{"formula": "ScOF", "sg": "Pbca", "xc": "DD-r²SCANH", "computed band gap [eV]": 7.93}